First-principles data

crystal & theory & result \\
\hline
Mg$_{0.5}$Hg$_{0.5}$S–Sn$_{0.0625}$Ge$_{0.9375}$ heterointerface, (110) orientation, at the in-plane lattice constant of Al$_{0.625}$Ga$_{0.375}$As & HSE06 + SOC & hole barrier from Mg0.5Hg0.5S into Sn0.0625Ge0.9375 -1.911 eV; computed band gap of Mg0.5Hg0.5S 2.013 eV; computed band gap of Sn0.0625Ge0.9375 0.499 eV \\
GaSb/InP0.3125Sb0.6875 on InP0.3125Sb0.6875(001) & HSE06 + SOC & hole barrier from GaSb into InP$_{0.3125}$Sb$_{0.6875}$ 0.245 eV; computed band gap of GaSb 0.097 eV \\